Simulation summary

* Br atom transfer from adsorbed SiH2Br2 to the Si-terminated TaSi2(10-12) surface, leaving SiH2Br*: rev-vdW-DF2 (remark: it probably has a faster way to split) bromine-silicon distance in the activated complex (bond being broken) 2.77 Å, ν_imag of the transition state (magnitude, slab frozen) 106 cm-1, q_Bader(ads) at the TS -0.90 e, zero-point energy correction to the forward activation energy -0.02 eV